First-principles data

Ga2Pt2ScAl [P-3m1], on the lattice of MgScPt2Ga2 | HSEsol | DOS within ~0.2 eV of EF: 0.320 states/eV per atom
WCrO3 [R-3c] | r2SCAN meta-GGA | DOS within ~0.2 eV of EF: 0.552 states/eV per atom | degree of spin polarisation around EF: 15.38 % | largest on-site spin moment: 4.084 Bohr magnetons